Crystal  Symmetry  Case  Method  Remark  Result  expt.
Cd<sub>3</sub>Hg<sub>3</sub>S<sub>4</sub>Se<sub>2</sub>  P1  SL with (m, n) = (1, 1)  DFT-PBEsol  -  power reflection coefficient at 589 nm 26.37 %; n(589 nm) 2.959; n(193 nm) 2.067; k (193 nm) 1.469  -
HgCu2SbSe4  I-42m  -  DFT (r2SCAN)  -  V/N 25.4 Å^3/atom  -
BaPbTi<sub>2</sub>O<sub>6</sub>  P4mm  SL with (m, n) = (1, 1)  DFT-PBEsol  -  V/N 12.5 Å^3/atom  -
TiNbC  P-3m1  SL with (m, n) = (4, 4)  hybrid DFT (HSE06)  -  V/N 13.5 Å^3/atom  -
Ga<sub>2</sub>VPO<sub>8</sub>  P-4  SL with (m, n) = (1, 1)  SevenNet-l3i5+D3(BJ) (machine-learned potential)  -  incompressibility 17 GPa  -
AgCuAlGaSe2Te2  C2  1 + 1 superlattice  DFT (r2SCAN)  -  calculated band gap 0.87 eV  -
MnCu<sub>4</sub>ZnInGa  P4/mmm  SL with (m, n) = (1, 1)  MACE-MPA-0 (machine-learned potential)  doubtful: it relaxed to a cell whose proportions differ from the given one's by over 8%  V/N 14.2 Å^3/atom  -
Pd6AlIn  R-3m  2 + 2 superlattice  r2SCAN+rVV10  -  calculated band gap 0.00 eV  -
Mo<sub>2</sub>NiPt  Pmm2  SL with (m, n) = (1, 1)  EAM (force field)  -  incompressibility 132 GPa  -
La<sub>2</sub>MnRh<sub>2</sub>  Immm  -  DFT (r2SCAN)  -  electronic DOS in a window of about ±0.4 eV centered on the Fermi energy 0.748 states/eV per atom; spin polarization ratio near the Fermi energy -23.00 %; max. atomic spin moment m<sub>s</sub> 3.997 Bohr magnetons  -
scheelite-type calcium selenate  -  -  hybrid DFT (HSE06)  -  V/N 12.5 Å^3/atom  -
Pb<sub>2</sub>CdSnSe<sub>4</sub>  P2/m  -  SOGGA  -  calculated band gap 0.00 eV  -
TiVN<sub>2</sub>  R-3m  SL with (m, n) = (1, 1)  LAK  -  V/N 9.3 Å^3/atom  -
LaYFe<sub>2</sub>C<sub>4</sub>  P1  SL with (m, n) = (1, 1)  SevenNet-0 (machine-learned potential)  -  G<sub>Hill</sub> 54.69 GPa; Young's modulus (Voigt–Reuss–Hill average) 146.4 GPa; highest Γ-point phonon frequency of the simulation cell 1210 cm^-1; Voigt-Reuss-Hill Poisson ratio ν<sub>VRH</sub> 0.338; isotropic aggregate V<sub>P</sub> 6.033 km/s; isotropic aggregate V<sub>S</sub> 2.984 km/s  -
NaSrHgBi  F-43m  -  DFT-PBEsol  -  enthalpy of formation -0.62 eV atom⁻¹  -
AgAlSe<sub>2</sub> (silver aluminum selenide)  Pmn2<sub>1</sub>  -  DFT (r2SCAN)  -  mass per unit volume 4.893 g cm⁻³; average nearest-neighbour interatomic distance 2.403 Å; unit-cell edge length a 4.049 Å; lattice parameter b 8.388 Å; c lattice constant 5.851 Å; mean separation ⟨d⟩ between aluminum and its 4 closest neighbors 2.431 Å  AgAlSe2 (chalcopyrite, I-42d): density = 5.07 g/cm³ (X-ray)
HfCo<sub>4</sub>Zn  F-43m  -  SevenNet-l3i5 (machine-learned potential)  -  V/N 12.7 Å^3/atom  -
ordered Hf<sub>0.5</sub>Ti<sub>0.5</sub>Nb<sub>2</sub>  Amm2  SL with (m, n) = (1, 1)  PET-OMat-S (machine-learned potential)  -  enthalpy of formation 0.06 eV atom⁻¹  -
Fe2Co4ZnSi  P4/mmm  1 + 1 superlattice  PBEsol+SOC  -  magnetic moment per atom 1.24 μ_B/atom  -
In<sub>3</sub>P<sub>2</sub>As  I-4m2  -  hybrid DFT (HSE06)  -  unit-cell edge length a 4.220 Å; c lattice constant 17.89 Å; mass per unit volume 5.016 g cm⁻³; average nearest-neighbour interatomic distance 2.575 Å; mean separation ⟨d⟩ between indium and its 4 closest neighbors 2.584 Å  -
K2AlRhSeS3  Cm  1 + 1 superlattice  AM05  -  CBM effective mass 0.52 m_0  -
Co<sub>2</sub>Cu  I4/mmm  -  EAM (force field)  -  V/N 11.4 Å^3/atom  -
MgCdScN  P2/m  SL with (m, n) = (1, 1)  DFT (r2SCAN)  -  enthalpy of formation -0.06 eV atom⁻¹  -
TaPtSe<sub>3</sub>Te  P3m1  -  LAK  -  calculated band gap 0.00 eV  -
NbS<sub>2</sub>H  -  two-dimensional crystal  r2SCAN+D3(BJ)  -  valence band maximum below the vacuum level 6.94 eV  -
Sc<sub>2</sub>Os<sub>3</sub>Co  R-3m  -  DFT (LDA)  doubtful: it includes the strain energy of another functional's geometry  enthalpy of formation -0.37 eV atom⁻¹  -
ceria (CeO2)  Fm-3m  -  rev-vdW-DF2  -  calculated band gap 1.62 eV  band gap = 3.2 eV (approximate value)
LaGaSe<sub>2</sub>  Pmn2<sub>1</sub>  -  DFT-PBEsol  -  optical absorption threshold at 10 per micron 1.916 eV; power reflection coefficient at 589 nm 47.31 %; n(589 nm) 5.169; k (589 nm) 1.087; n(193 nm) 1.335; k (193 nm) 2.382  -
Sc<sub>2</sub>VPO<sub>8</sub>  I-4m2  SL with (m, n) = (1, 1)  hybrid DFT (HSE06)  -  enthalpy of formation -3.08 eV atom⁻¹  -
BaLaNO  R3m  -  hybrid DFT (HSE06)  -  V/N 19.7 Å^3/atom  -
ordered Mg<sub>0.5</sub>Zn<sub>0.5</sub>O  P4/nmm  SL with (m, n) = (2, 2)  PET-OMat-S (machine-learned potential)  -  incompressibility 156 GPa  -
ZnCN<sub>2</sub> (zinc cyanamide)  R-3m  -  DFT-PBEsol  -  G<sub>Hill</sub> 32.86 GPa; Young's modulus (Voigt–Reuss–Hill average) 90.55 GPa; elastic stiffness coefficient c<sub>11</sub> 157.3 GPa; elastic stiffness coefficient c<sub>12</sub> 70.97 GPa; elastic stiffness coefficient c<sub>13</sub> 86.56 GPa; elastic stiffness coefficient c<sub>33</sub> 412.6 GPa  -